Calculated properties

Formula, Symmetry, System, Theory, Remark, Result
near-interface V_Ga-H defect at SiO2 on the polar faces of GaN, -, "3.3 Å into the GaN from interface 1, the Ga face, (0001), of GaN against SiO2", TASK, one site in one model; one charge is only metastable; a broken-symmetry spin state; the same calculation in HSE06 missed its lab check, "ε(+1/0) − E_VBM, GaN -0.12 eV"
Ruddlesden-Popper Sr4Ti3O10 with 2 Sr replaced by Pb per 2 formula units, -, "lowest arrangement found, stress-free, space group P-1, the ideal Ruddlesden-Popper cell's axes a ≤ b, single domain at 0 K and fixed strain", r²SCAN+rVV10 with PBEsol's Born charges and ε∞, this method missed its lab check; functionals disagree on whether it's polar, mean static dielectric constant ε_0 267; ε_s along a 259; static permittivity in the b direction 457; static dielectric tensor component ε_cc 84.4
amorphous Ga-Zn oxide (Ga:Zn = 5:1), -, "O atom (bonded to 4 Ga; to 3 Ga without the defect; 2.53 Å from the defect) at an O vacancy with one H 2.4 Å away (charge -1; as H on metal; the missing O was bonded to 3 Ga; the metals nearest to the vacant site are Ga at 1.5 Å, Ga at 1.7 Å, Ga at 2.1 Å, Ga at 3.1 Å and Zn at 3.4 Å)", r2SCAN, "not checked against measurements; a learned potential made the glass; metals trap two of the electrons; without the cell's charged background, about 0.2 eV higher per unit of positive charge; with the core hole its sign may differ", "O 1s binding energy shift without final-state effects, relative to the O average in the defect-free film -0.14 eV; O 1s binding energy shift in the initial-state approximation, relative to the same atom without the defect -0.07 eV"
(101) surface of α-cristobalite SiO2 with 4.9 Q³ silanols/nm², -, "band of the Si-O stretch of OH bonded to Hf and Si (one mode per cell) at the reacting site after the step O-H* + HfCl4 → O-HfCl3* + HCl, 1.6 nm² cell", r²SCAN+rVV10, "not checked against measurements; the product may have lower forms; less sure, as it couples to atoms that were held", out-of-plane IR intensity per cell 30 km/mol
hexagonal La2O3, -, "Mn at the La position (Mn_La), charge 0, spin 2, about C1 symmetry, nucleus: Mn with 4 O at 1.89 to 1.93 Å, part of the defect and with the most spin", HSE06, "transition-metal guests' couplings missed their lab check; the orbital term is left out, and may be large", isotropic hyperfine constant a of ⁵⁵Mn 2.03 MHz; ⁵⁵Mn dipolar HFC constant (A∥ − A_iso)/2 24.1 MHz
ordered In0.25Al0.75As, P-43m, "Au at the In position (Au_In), an ordered alloy", r2SCAN, the spin is unsure, "no. of unpaired electrons for defect charge -1 1; no. of unpaired electrons for defect charge -2 0.0; on-site magnetic moment of Au in the -1 charge state, integrated over the PAW sphere 0.18 μB"
the gas-phase dissociative ionization e⁻ + PtCpMe3 → PtMe3⁺ + Cp + 2 e⁻, -, -, B2GP-PLYP-D3(BJ)//ωB97X-D3(BJ), not checked against measurements, thermodynamic energy threshold E_thr at 0 K 9.89 eV
a-InGaZnO (In:Ga:Zn = 4:1:1), -, "O atom (bonded to 3 In; 2.83 Å from the defect) at an O vacancy (charge 0; the missing O was bonded to 2 In and 1 Ga; nearest metals In at 1.3 Å, In at 1.9 Å, Ga at 2.6 Å, Zn at 3.1 Å and In at 3.9 Å)", LAK on r²SCAN geometries, such values missed their lab check; a learned potential made the glass, ¹⁷O quadrupole coupling constant (C_Q) 4.38 MHz
amorphous In-Ga-Zn oxide (In:Ga:Zn = 1:3:6), -, "Zn atom (neighbours O at 1.85, 1.90 and 1.94 Å; nearest metal Ga at 2.98 Å; 2.41 Å from the defect) at an O vacancy (charge +2; the missing O was bonded to 2 Ga and 1 Zn; nearest metals Ga at 1.6 Å, Ga at 2.0 Å, Zn at 2.4 Å, Ga at 3.3 Å and Zn at 3.3 Å)", r2SCAN, such values missed their lab check; a learned potential made the glass; includes a lasting rearrangement of the glass, ⁶⁷Zn quadrupolar coupling constant C_Q 57.0 MHz; η_Q 0.17
the reaction HI* → H* + I* on Mo(110) precovered with 8.9 Cl per nm², -, 1.12 nm² cell, r²SCAN+rVV10//rev-vdW-DF2, "not checked against measurements; the layer rearranges into a higher form than its reference, and a lower one may exist", "reaction energy E_rxn, non-interacting separate adsorbates -1.01 eV"
Sn(CH3)3I + HI → Sn(CH3)2I2 + CH4 (gas-phase protonolysis), -, -, transition-state theory with Eckart tunneling on PW6B95-D3(BJ)//ωB97X-D3(BJ), the same calculation in ωB97M-V missed its lab check on rates, log10 of the high-pressure-limit rate constant (cm³ molecule⁻¹ s⁻¹) at 100 °C -24.5; log10 of the high-pressure-limit rate constant (cm³ molecule⁻¹ s⁻¹) at 200 °C -22.3; log10 of the high-pressure-limit rate constant (cm³ molecule⁻¹ s⁻¹) at 300 °C -20.8; log10 of the high-pressure-limit rate constant (cm³ molecule⁻¹ s⁻¹) at 400 °C -19.7
H/Si(111), -, "reaction GeCl4(g) + H* → GeCl3* + HCl(g) (exchange with a surface group; the two bonds swap partners) at a surface Si atom, 1.15 nm² cell", HSE06-D3(BJ)//r²SCAN+rVV10 with a CCSD(T) cluster correction, not checked against measurements, "activation barrier relative to the adsorbed state 2.54 eV; E_TS relative to separated reactants 2.15 eV; barrier for the back reaction of the adsorbed products 2.70 eV; E_a,overall incl. desorption (largest energy increase from any state to a later one) 2.54 eV"